When Sr2CeWS6 (P4/mmm) (at 4 GPa) is calculated with PBEsol, the unit cell dimension a is 4.872 Å, the unit cell dimension c is 9.789 Å, the mass per unit volume is 4.942 g/cm³, the mean NN distance is 2.608 Å, the shortest W–X distance (X in the first shell) is 2.337 Å and the d_max from W to its first coordination shell is 2.436 Å.

When Al4TeSe2S (P3m1) is calculated with vdW-DF-cx, the directional harmonic mean hole mass ⟨1/m_h*⟩⁻¹ is 0.314 mₑ.